{"compound": "Ru (elemental ruthenium)", "space_group": "P63/mmc", "system": "random distribution of Sn on the Ru sublattice, 12.0 per 100 lattice sites", "method": "GGA-PBEsol", "typical nearest-neighbor distance d(Sn–Sn) [Å]": 2.89, "typical separation of Sn from its nearest Ru neighbour [Å]": 2.66, "typical nearest-neighbor distance d(Ru–Ru) [Å]": 2.59}
{"compound": "fluorinated α-Al2O3 (0001) surface with an F coverage of 10.2 nm⁻²", "system": "ligand transfer F* + GeCl4 → Cl* + GeFCl3, which hands Cl to a top Al atom (originally bonded to 2 O and 2 F), 1.37 nm² cell", "method": "HSE06-D3(BJ)//r2SCAN+rVV10", "remark": "r2SCAN+rVV10 missed its lab check on barriers; a more strongly bound state lies off this path; the starting site has a lower form", "largest cumulative energy rise from any state to a later one on the reaction and desorption pathway [eV]": 0.73}
{"compound": "Hf in place of one Al atom 5.7 Å below the Al-terminated NiAl(100) surface", "method": "rev-vdW-DF2", "remark": "this method missed its lab check on pure metals; the clean slab may be magnetic", "E_sub (Hf replacing Al, solid Hf and Al as references) [eV]": 0.85}
{"compound": "monoclinic hafnium(IV) oxide", "system": "nearest-neighbor Va(O)–Ca(Hf) pair, charge -1, spin 1/2, on the O site with 3 Hf at a mean 2.08 Å, about C1 symmetry, nucleus: Hf with 6 O at 2.03 to 2.22 Å, with the most spin", "method": "HSE", "∫(ρ↑ − ρ↓) dV over the atom's Voronoi cell [electrons]": 0.322, "integrated s spin density inside the atomic PAW sphere [electrons]": 0.006, "N_p↑ − N_p↓ in the atom's PAW sphere [electrons]": 0.009, "d contribution to the site's PAW-sphere spin magnetisation [electrons]": 0.133}